MgF2(100)/Cu(110) by r2SCAN+rVV10 (remark: this method missed its lab check) -> film material's bulk static relative permittivity normal to the interface 5.29, bulk ε∞,zz of the film material (z along the film normal) 1.96